Formula	Symmetry	Method	Remark	Result
CaGa4O7(100)/SnO2(101) interface	-	r²SCAN+rVV10	-	work of separation W_sep 2.45 J m⁻²; minimum distance across the interface d_min 1.91 Å; interface dipole -0.791 eV
NbSe2(0001)/monoclinic ZrO2(110) interface	-	r²SCAN+rVV10	-	minimum distance across the interface d_min 2.92 Å; interface dipole 0.134 eV
junction between ZnO and Mg0.375Cd0.125Zn0.5O on a (10−10) ZnO substrate	-	HSE06 with spin–orbit coupling	this method failed a lab check: barrier for holes	Ev(ZnO) - Ev(Mg0.375Cd0.125Zn0.5O) 0.363 eV
rhombohedral NiB4	R-3m	r²SCAN+rVV10	-	interfacial adhesion work W_adh with Cu(001) at the r²SCAN+rVV10 level 3.65 J m⁻²; γ_int with Cu(001) (r²SCAN+rVV10) 0.94 J m⁻²; r2SCAN+rVV10 wetting ratio with Cu(001) 0.89
Mo2C(010) on top of Ta2O5(110)	-	r²SCAN+rVV10 with HSE06 band edges	this method failed a lab check: a barrier's change between two metals on one substrate	ΦBn 0.839 eV; ΦBp 3.85 eV
Im-3m Cr(111) on P21/m V2O5(001)	-	r²SCAN+rVV10	-	minimum distance across the interface d_min 1.88 Å; interface dipole -3.50 eV
Ag(110)/CaMnO3(100) interface	-	r²SCAN+rVV10	this method failed a lab check: work of separation	work of separation W_sep 1.46 J m⁻²
Nb2Se(100)/AgSbF6(110) interface	-	r²SCAN+rVV10	this method failed a lab check: work of separation	work of separation W_sep 1.47 J m⁻²